First-principles data

Task: estimate the DFT-r2SCAN result for orthorhombic Pt2Sr2SbAs3 [Amm2, #38] (remark: doubtful: the cell and its end members may not have kept one structure).
Answer: energy of mixing from SrPtAs2 and SrPtSb2 in the Cmcm structure 14.09 meV/atom